1. Ba2Rh5Sn4 in Fmmm, #69: DFT-r2SCAN elastic constant C11 163 GPa, elastic constant C12 45.9 GPa, elastic constant C13 83.7 GPa, elastic constant C22 114 GPa, elastic constant C23 64.0 GPa, elastic constant C33 184 GPa
2. K2Al2O3F2 in C2/m, #12: DFT-r2SCAN elastic constant C44 17.3 GPa, elastic constant C55 24.3 GPa, elastic constant C66 15.1 GPa, elastic constant C15 3.6 GPa, elastic constant C25 0.2 GPa, elastic constant C35 -0.9 GPa
3. TiTa2Nb2 in C2/m, #12: DFT-r2SCAN elastic constant C46 -3.2 GPa
4. Pt3P2S8 in P-3m1, #164: r2SCAN+rVV10 elastic constant C11 26.8 GPa, elastic constant C12 10.5 GPa, elastic constant C13 12.8 GPa, elastic constant C33 39.0 GPa, elastic constant C44 12.3 GPa, elastic constant C14 2.4 GPa
5. Nb2RhPt in P4/mmm: DFT-r2SCAN elastic constant C11 312 GPa, elastic constant C12 239 GPa, elastic constant C13 166 GPa, elastic constant C33 428 GPa, elastic constant C44 135 GPa, elastic constant C66 153 GPa
6. C24H24B2O6 in P-1, #2: r2SCAN+rVV10 elastic constant C44 25.4 GPa, elastic constant C55 8.7 GPa, elastic constant C66 8.2 GPa, elastic constant C14 0.4 GPa, elastic constant C15 1.5 GPa, elastic constant C16 -1.8 GPa
7. TaWO5 in C2/c: r2SCAN+U elastic constant C11 580 GPa, elastic constant C12 63.3 GPa, elastic constant C13 144 GPa, elastic constant C22 499 GPa, elastic constant C23 165 GPa, elastic constant C33 297 GPa
8. Ba2Y2CuPtO8 in Pnma, #62: DFT-r2SCAN elastic constant C11 200 GPa, elastic constant C12 78.7 GPa, elastic constant C13 92.0 GPa, elastic constant C22 274 GPa, elastic constant C23 82.4 GPa, elastic constant C33 212 GPa
9. Ta2MoSe6 in C2/m, #12: r2SCAN+rVV10 elastic constant C44 33.3 GPa, elastic constant C55 36.7 GPa, elastic constant C66 23.8 GPa, elastic constant C15 17.2 GPa, elastic constant C25 2.6 GPa, elastic constant C35 29.7 GPa
10. InCrF4 in C2/c, #15: r2SCAN+U elastic constant C46 -4.7 GPa
11. MnTi5Te10 in P-1, #2: r2SCAN+rVV10 elastic constant C45 -1.1 GPa, elastic constant C46 -3.1 GPa, elastic constant C56 2.5 GPa
12. Ce(HCO2)3 in R3m, #160: r2SCAN+U elastic constant C11 125 GPa, elastic constant C12 65.9 GPa, elastic constant C13 51.4 GPa, elastic constant C33 118 GPa, elastic constant C44 29.1 GPa, elastic constant C14 -8.8 GPa
13. MgPd4P2 in Cmmm: DFT-r2SCAN elastic constant C11 212 GPa, elastic constant C12 137 GPa, elastic constant C13 76.1 GPa, elastic constant C22 189 GPa, elastic constant C23 127 GPa, elastic constant C33 207 GPa
14. Ba2SrIn in P4mm: DFT-r2SCAN elastic constant C11 28.1 GPa, elastic constant C12 7.2 GPa, elastic constant C13 8.2 GPa, elastic constant C33 27.8 GPa, elastic constant C44 9.1 GPa, elastic constant C66 11.4 GPa
15. SrCa3Si2 in Pmc21, #26: DFT-r2SCAN elastic constant C11 73.7 GPa, elastic constant C12 31.3 GPa, elastic constant C13 20.2 GPa, elastic constant C22 67.9 GPa, elastic constant C23 21.1 GPa, elastic constant C33 61.0 GPa
16. Ba2Bi2O2Te3 in C2/m, #12: r2SCAN+rVV10 elastic constant C44 20.6 GPa, elastic constant C55 23.7 GPa, elastic constant C66 21.7 GPa, elastic constant C15 5.0 GPa, elastic constant C25 4.6 GPa, elastic constant C35 4.8 GPa
17. Ba3MgGe2O8 in P-3: DFT-r2SCAN elastic constant C15 3.5 GPa
18. La5Bi4Se in Immm, #71: r2SCAN+rVV10 elastic constant C44 19.4 GPa, elastic constant C55 61.6 GPa, elastic constant C66 20.2 GPa
19. Y2AlF9 in P-3m1, #164: DFT-r2SCAN elastic constant C11 141 GPa, elastic constant C12 50.8 GPa, elastic constant C13 79.8 GPa, elastic constant C33 112 GPa, elastic constant C44 75.0 GPa, elastic constant C14 -42.1 GPa
20. Hf2IrGe2 in P4/mbm, #127: DFT-r2SCAN elastic constant C11 309 GPa, elastic constant C12 132 GPa, elastic constant C13 131 GPa, elastic constant C33 232 GPa, elastic constant C44 101 GPa, elastic constant C66 117 GPa
21. Ca2Cu2Au in C2/m, #12: DFT-r2SCAN elastic constant C44 26.4 GPa, elastic constant C55 24.9 GPa, elastic constant C66 27.3 GPa, elastic constant C15 2.9 GPa, elastic constant C25 8.8 GPa, elastic constant C35 4.5 GPa
22. Sr2CaSnSe4 in P2/m, #10: r2SCAN+rVV10 elastic constant C44 41.5 GPa, elastic constant C55 41.6 GPa, elastic constant C66 30.7 GPa, elastic constant C15 -14.3 GPa, elastic constant C25 14.0 GPa, elastic constant C35 0.5 GPa
23. DyFeO3 orthoferrite: r2SCAN+U elastic constant C44 90.4 GPa, elastic constant C55 86.0 GPa, elastic constant C66 121 GPa
24. Pb3Mn5V2O16 in P-3m1, #164: r2SCAN+U elastic constant C11 210 GPa, elastic constant C12 94.5 GPa, elastic constant C13 81.2 GPa, elastic constant C33 196 GPa, elastic constant C44 31.8 GPa, elastic constant C14 0.8 GPa